LaSeF in R-3m, rhombohedral by DFT (PBEsol) → bulk modulus K 60 GPa
Zr3TaC2N2 in R-3m, rhombohedral by DFT (PBEsol) → bulk modulus K 278 GPa
KLuIn2Br6 in R3, rhombohedral by PET-OMat-S (machine-learned potential) → bulk modulus K 12 GPa
YVB4 in P6/mmm, hexagonal by DFT (PBEsol) → bulk modulus K 224 GPa
MgScRuCu in F-43m, cubic by MACE-MPA-0 (machine-learned potential) → bulk modulus K 113 GPa
Al3SeS in P2/m, monoclinic by DFT (PBEsol) → bulk modulus K 43 GPa
Zn4STe3 in P3m1, trigonal by DFT (PBEsol) → bulk modulus K 54 GPa
CaMg2PAs in P3m1, trigonal by DFT (PBEsol) → bulk modulus K 57 GPa